Calculations on a neutral Sc vacancy in Sc2Pd5Ge3 [Cmc21] with r2SCAN yield a change of the net moment by a vacancy of 0.00 μB.

Calculations on a neutral missing O atom (V(O)) in AgZn₂BO₄ [I4̄2m, #121] with HSE06 yield a change of the net moment by a vacancy of 0.00 μB.

Calculations on a neutral missing N atom (V(N)) in ErWN₂ [Pnma, #62] with r2SCAN (remark: 4f moments left out) yield a change of the net moment by a vacancy of 0.00 μB.

Calculations on a neutral missing Cd atom (V(Cd)) in BaCd₂P₂ [P3̄m1, #164] with r2SCAN yield a change of the net moment by a vacancy of 0.00 μB.

With r²SCAN+U, we obtain for a neutral missing O atom (V(O)) in double perovskite La₂CoPtO₆ a change of the net moment by a vacancy of 0.00 μB.

With r²SCAN+rVV10, we obtain for a neutral missing Te atom (V(Te)) in AgInTeSe [I2₁2₁2₁, #24] a change of the net moment by a vacancy of 0.00 μB.

With r2SCAN, we obtain for a neutral N vacancy in Y3HfN4 [Cmmm] a change of the net moment by a vacancy of 0.00 μB.

Calculations on a neutral missing Pd atom (V(Pd)) in Co₃Pd [P6₃/mmc, #194] with r2SCAN yield a change of the net moment by a vacancy of 0.20 μB.

Calculations on a neutral Cl vacancy in K5AuCl4 [C2/m] with r²SCAN+rVV10 yield a change of the net moment by a vacancy of 1 μB.

Calculations on a neutral missing B atom (V(B)) in warwickite-type MgGaO(BO₃) with r2SCAN yield a change of the net moment by a vacancy of 1 μB.

Calculations on a neutral missing Bi atom (V(Bi)) in SrCaYBiO₆ [P2₁, #4] with r2SCAN yield a change of the net moment by a vacancy of 1 μB.

With r2SCAN, we obtain for a neutral missing Bi atom (V(Bi)) in Sr₃Pd₂Bi₃ [Cmcm, #63] a change of the net moment by a vacancy of 0.00 μB.